Simulation summary

We ran PBEsol on ordered Sr₀.₅Ca₀.₅NbNO₂ [I4mm] (remark: doubtful: the cell and its end members may not have kept one structure) and found that its SrNbNO₂–CaNbNO₂ mixing energy (P4mm endmembers as reference) is 2.211 meV/atom.